Computed values

When Ta3NbO10 in Amm2 (+1.5% uniaxial strain along [100]) is calculated with CHGNet 0.3.0 (machine-learned potential), the energy relative to the unstrained cell is 1.780 meV/atom and the uniaxial stress, positive in tension is 2.360 GPa. We ran GGA-PBE on SnSiO4 in Cmmm (ε = +1% along [001], all other strain components zero) and found that its energy relative to the unstrained cell is 1.254 meV/atom and its uniaxial stress, positive in tension is 4.419 GPa. When CdHgBr4 in P-4m2 (+1.5% biaxial strain in the (001) plane) is calculated with PBE+D3(BJ), the energy relative to the unstrained cell is 0.721 meV/atom and the mean in-plane stress, positive in tension is 0.246 GPa. When Ti3PtSi4 in Pm (+2% biaxial strain in the (001) plane, other dimensions held) is calculated with PET-OMAD-S (machine-learned potential), the energy relative to the unstrained cell is 12.21 meV/atom and the mean in-plane stress, positive in tension is 6.375 GPa. When BAlSb2 in R3m (biaxial ε_∥ = +1%, (0001) plane) is calculated with r²SCAN, the energy relative to the unstrained cell is 2.126 meV/atom and the mean in-plane stress, positive in tension is 1.396 GPa. We ran GGA-PBEsol on Ge3Hf3N8 in P-6 (under biaxial strain of +2% in the (0001) plane, other dimensions fixed) and found that its energy relative to the unstrained cell is 11.03 meV/atom and its mean in-plane stress, positive in tension is 6.191 GPa. When Ge3Si11 in R3m (under uniaxial strain of -0.5% in the [0001] direction) is calculated with revTPSS, the energy relative to the unstrained cell is 0.288 meV/atom and the uniaxial stress, positive in tension is -0.858 GPa. When GeSi2O6 in C2 (under uniaxial strain of -1.2% in the [100] direction) is calculated with rigid-ion Morse (force field), the energy relative to the unstrained cell is 0.350 meV/atom and the uniaxial stress, positive in tension is -0.667 GPa. We ran Stillinger-Weber (force field) on CdZn4S4Se in R3m (+1.5% biaxial strain in the (0001) plane) and found that its energy relative to the unstrained cell is 4.240 meV/atom and its mean in-plane stress, positive in tension is 2.120 GPa. We ran DFT-LDA on InAlO3 in P6_3/mmc (biaxial ε_∥ = +1%, (10-10) plane) and found that its energy relative to the unstrained cell is 1.940 meV/atom and its mean in-plane stress, positive in tension is 3.157 GPa. When K2ClBr in R-3m (biaxial ε_∥ = +1%, (0001) plane) is calculated with r2SCAN+D3(BJ), the energy relative to the unstrained cell is 0.381 meV/atom and the mean in-plane stress, positive in tension is 0.235 GPa. When Co4HfZrSi4 in C2/m (under uniaxial strain of +1.5% in the [001] direction) is calculated with PET-OMat-S (machine-learned potential), the energy relative to the unstrained cell is 1.938 meV/atom and the uniaxial stress, positive in tension is 3.140 GPa. We ran PET-MAD-S 1.6 (machine-learned potential) on SnSi3 in Fmm2 (under +1.8% shear between [100] and [001]) and found that its energy relative to the unstrained cell is 0.950 meV/atom and its shear stress is 0.652 GPa. We ran MEAM (force field) on dhcp Al in P6_3/mmc (biaxial ε_∥ = +1%, (0001) plane) and found that its energy relative to the unstrained cell is 1.366 meV/atom and its mean in-plane stress, positive in tension is 1.286 GPa. When PdAuAg2 in Pmm2 (-3% biaxial strain in the (001) plane) is calculated with EAM (force field), the energy relative to the unstrained cell is 17.93 meV/atom and the mean in-plane stress, positive in tension is -6.022 GPa. When In5AlP6 in Cm (-2% uniaxial strain along [001]) is calculated with MACE-MPA-0 (machine-learned potential), the energy relative to the unstrained cell is 2.858 meV/atom and the uniaxial stress, positive in tension is -1.801 GPa. When TaTiO4 in Cmmm (under biaxial strain of +1.5% in the (100) plane, other dimensions fixed) is calculated with MACE-MPA-0 (machine-learned potential), the energy relative to the unstrained cell is 6.539 meV/atom and the mean in-plane stress, positive in tension is 5.809 GPa. When Ba2TiSnO6 in Amm2 (under uniaxial strain of -1% in the [001] direction) is calculated with rigid-ion Morse (force field) (remark: doubtful), the energy relative to the unstrained cell is 1.013 meV/atom and the uniaxial stress, positive in tension is -2.433 GPa. We ran PET-MAD-S 1.6 (machine-learned potential) on Si4Ge3Sn in Pm (biaxial ε_∥ = +0.75%, (100) plane) and found that its energy relative to the unstrained cell is 1.450 meV/atom and its mean in-plane stress, positive in tension is 1.300 GPa. We ran GGA-PBE on In3GaTe2Se2 in F222 (+1.5% biaxial strain in the (010) plane, other dimensions held) and found that its energy relative to the unstrained cell is 2.216 meV/atom and its mean in-plane stress, positive in tension is 0.792 GPa. When Sc3Y2Al3N8 in Cm (biaxial ε_∥ = -2.4%, (010) plane) is calculated with PET-OMat-S+D3(BJ) (machine-learned potential), the energy relative to the unstrained cell is 14.93 meV/atom and the mean in-plane stress, positive in tension is -9.726 GPa. When MgBi2TiO6 in R3 (+1.6% biaxial strain in the (0001) plane) is calculated with PET-OMat-S (machine-learned potential), the energy relative to the unstrained cell is 5.627 meV/atom and the mean in-plane stress, positive in tension is 4.244 GPa. We ran DFT-LDA on In3AlO6 in R3 (biaxial ε_∥ = +1.6%, (0001) plane) (remark: doubtful) and found that its energy relative to the unstrained cell is 6.592 meV/atom. We ran PET-OMAD-S (machine-learned potential) on Ca2LaCP in P4mm (-0.75% biaxial strain in the (001) plane) and found that its energy relative to the unstrained cell is 0.602 meV/atom and its mean in-plane stress, positive in tension is -0.490 GPa.